Simulation summary

* monoclinic GaAl3PAs3 in Cm, (010) plane strained biaxially by -1%: r2SCAN distance from phosphorus to the furthest atom in its first coordination sphere 2.395 Å, strain along the (010) plane normal 0.593 %
* 1T-manganese diselenide in P-3m1, (0001) plane strained biaxially by +1.5%: rVV10 electronic density of states near the Fermi level (within about 0.2 eV) 0.510 states/eV per atom, mean carrier speed at the Fermi energy 2.819 10⁵ m/s, near-E_F spin polarization -13.74 %, maximum atom-resolved spin moment 3.081 μB, energy difference ΔE with respect to the unstrained lattice 2.125 meV per atom, average of the two in-plane principal stresses (tension taken as positive) 1.141 GPa; vs experiment: unstrained MnSe2 (cubic, Pa-3): ordered moment 5 μB (for Mn, 4.2 K)
* trigonal beryllium telluride (BeTe) in P-3m1: rev-vdW-DF2 calculated E_g (direct) 2.601 eV; vs experiment: BeTe (zinc blende, F-43m): smallest direct gap 4.1 eV (300 K, optical reflection)
* β-Ga2O3 in C2/m, +3% biaxial strain in the (010) plane, other dimensions held: PBEsol (remark: without LO-TO splitting) highest-frequency Γ mode without LO–TO splitting 673 cm-1; vs experiment: unstrained Ga2O3 (β, C2/m): highest zone-centre phonon 763 cm⁻¹ (298 K, Ag(10), highest Raman-active mode)